Within r²SCAN+rVV10//rev-vdW-DF2, CH3O adsorbed on Rh(111) precovered with 1.9 (MeCp) per nm² (1.57 nm² cell) (remark: the same calculation in rev-vdW-DF2 missed its lab check on clean surfaces; the slab's lower magnetic state isn't used; the clean surface's cell may differ in width) is found to have a change in adsorption energy from the clean surface (positive if weaker) of 0.18 eV. An O atom (bonded to 3 Ga; 2.94 Å from the defect) at an O vacancy with one H 2.2 Å away (charge -1; as H on metal; the missing O was bonded to 2 Ga and 1 Zn; the metals nearest to the vacant site are Ga at 1.4 Å, Ga at 1.6 Å, Zn at 2.4 Å, Ga at 2.7 Å and Zn at 3.1 Å) in amorphous gallium zinc oxide with an atomic Ga:Zn ratio of 5:1 was studied in DFT-r2SCAN (remark: such values missed their lab check; a learned potential made the glass; metals trap two of the electrons), where its quadrupole coupling C_Q of ¹⁷O equals 5.78 MHz and its field-gradient asymmetry η equals 0.31. Within rev-vdW-DF2, the elementary step Ru(acac)3* → Ru(CH<sub>3</sub>C(O)CHC(CH<sub>2</sub>)O)(acac)2* + H* on Ru(10-15) with 5.9 Al nm⁻² preadsorbed (1.69 nm² cell, acac: acetylacetonate) (remark: this method missed its lab check on clean surfaces' barriers; it binds differently on the clean surface) is found to have an energy of the transition state less that on the clean surface, both relative to the gas of 2.35 eV. Within DFT-r2SCAN, an In atom (bonded to 5 O; to 6 O without the defect; 2.82 Å from the defect) at an O vacancy (charge +2; the missing O was bonded to 3 In and 1 Ga; nearest metals Ga at 2.0 Å, In at 2.3 Å, In at 2.7 Å, In at 2.8 Å and In at 3.1 Å) in amorphous indium gallium oxide with an atomic In:Ga ratio of 3:1 (remark: not checked against measurements; a learned potential made the glass; without the cell's charged background, about 0.2 eV higher per unit of positive charge; with the core hole its sign may differ) is found to have an initial-state In 1s binding-energy shift (relative to its element's mean in the defect-free film) of 0.20 eV and an initial-state In 1s binding-energy shift (relative to the same atom without the defect) of 0.12 eV. C on Si's site at the Si core of the basal 90° Shockley partial in SiC [P63mc] (4H polytype, Burgers vector 1/3⟨1-100⟩, line along ⟨11-20⟩, glide plane (0001), core structure: glide set, with the single-period reconstruction, one defect per 12.3 Å of line) was studied in dielectric-dependent r²SCAN hybrid on r²SCAN geometries (remark: the same calculation in r2SCAN missed its lab check in Si), where its binding energy to the dislocation (positive if they attract, charge 0) equals 1.23 eV. Within PBEsol on r²SCAN geometries, Mg_Nb in a-Ni<sub>60</sub>Nb<sub>40</sub> (averaged over the different sites) (remark: the same calculation in r2SCAN missed its lab check; a learned potential made the glass; only 2 sites gave a value; sites were chosen for an easy hop of the host's atom) is found to have an activation energy of the vacancy hop relative to Nb's own (barrier difference less binding) of -0.51 eV. Within DFT-r2SCAN, P on O's site in rutile SnO2 [P42/mnm] (charge +3, P relaxed off the site, like an interstitial beside a vacancy) is found to have an on-site force constant of P (softest direction) of 20.9 eV/Å², an on-site force constant of P (intermediate direction) of 24.7 eV/Å² and an on-site force constant of P (stiffest direction) of 30.9 eV/Å². Within r²SCAN+rVV10, polar orthorhombic ZrO<sub>2</sub> (space group 29) with cation-site Y at 12.5% and compensating O vacancies on 3.12% of the O sublattice (epitaxial constraint: polar phase (111), biaxial strain +2%, orientation of lowest energy for this phase, 1 SQS, Zr<sub>28</sub>Y<sub>4</sub>O<sub>62</sub>) (remark: the best-oriented polar phase is strongly distorted) is found to have a mean Bader charge of Y of 2.26 e, a mean Bader charge of Zr of 2.68 e and a mean Bader charge of O of -1.36 e. Within DD-RSH-CAM, In incorporated on the Bi sublattice in ferroelectric SrBi<sub>2</sub>Ta<sub>2</sub>O<sub>9</sub> (remark: a further charge may be stable; a lower state may be missing) is found to have a lowest stable charge of -2 e. the surface reaction Al(C<sub>2</sub>H<sub>5</sub>)<sub>2</sub>Cl* → Al(C<sub>2</sub>H<sub>5</sub>)Cl* + C<sub>2</sub>H<sub>5</sub>* on θ-phase CuAl<sub>2</sub>(101) (Al/Cu termination) was studied in rev-vdW-DF2 (remark: the saddle is mainly another motion than the bond's breaking), where its Al-C distance in the transition state (breaking bond) equals 2.07 Å, its magnitude of the transition state's imaginary frequency (rigid slab) equals 50 cm-1, its net Bader charge on the adsorbate in the transition state equals -0.21 e and its zero-point correction to the forward barrier equals -0.01 eV. the aqueous reaction SiF2(OH)(CH3) + H2O2 → SiF2(OH)(OCH3) + H2O (undissociated molecules at 1 mol/L in pure water, no explicit solvent) was studied in r²SCAN-D4/SMD//B3LYP-D4 (remark: checked against only a few measurements), where its Gibbs energy of reaction at 25 °C equals -312.2 kJ/mol. An O atom (bonded to 4 In at 2.11 to 2.14 Å) in amorphous 5:1:3 indium-gallium-zinc oxide (non-defective cell, melt-quench realization 6) was studied in DFT-r2SCAN (remark: such values missed their lab check; a learned potential made the glass), where its quadrupole coupling C_Q of ¹⁷O equals 1.76 MHz and its field-gradient asymmetry η equals 0.62. Within r²SCAN+rVV10 with HSE06 band edges, Au incorporated on the In sublattice in In<sub>3</sub>AlAs<sub>4</sub> [#215] (alloy with ordered site occupancies, growth conditions best suited to forming the defect, μ_Au − μ_Au(elemental) = 0 eV, μ_In − μ_In(elemental) = -0.69 eV) (remark: not checked against measurements) is found to have a formation energy with Fermi level at valence band top (charge 0) of 1.46 eV, a formation energy with Fermi level at valence band top (charge -1) of 2.06 eV, a formation energy with Fermi level at valence band top (charge -2) of 3.08 eV and a formation energy with Fermi level in mid gap of 1.46 eV. cation-codoped polar orthorhombic Hf<sub>0.5</sub>Zr<sub>0.5</sub>O<sub>2</sub> containing Al (12.5% of cation sites) and Mo (6.25% of cation sites) (zero stress, one Hf<sub>13</sub>Zr<sub>13</sub>Al<sub>4</sub>Mo<sub>2</sub>O<sub>64</sub> special quasirandom structure (SQS)) was studied in r²SCAN+rVV10 (remark: not checked against measurements; uncertain, as one strain is very soft), where its Hill bulk modulus equals 159 GPa and its Hill shear modulus equals 79 GPa. the gas-phase protolysis NbHCl4 + H2 → NbH2Cl3 + HCl was studied in ωB97X-D3(BJ), where its activation entropy at 298 K and 1 bar (from separated reactants, singlet path) equals -109.2 J/(mol K) and its zero-point contribution to the activation enthalpy (from separated reactants, singlet path) equals 7.6 kJ/mol. Be on Al's site next to interstitial H in zinc-blende AlAs [F-43m] (charge 0, atom: As with 1 Be at 2.23 Å and 3 Al at 2.46 Å, 2.2 Å from the defect) was studied in r²SCAN ΔSCF (remark: such values missed their lab check; one k-point can split like atoms by about 0.3 eV), where its core-level As 3d binding-energy shift (relative to the perfect crystal) equals -0.13 eV, its initial-state part of the As 3d shift (relative to the perfect crystal) equals -0.15 eV and its final-state (screening) part of the As 3d shift (relative to the perfect crystal) equals 0.02 eV.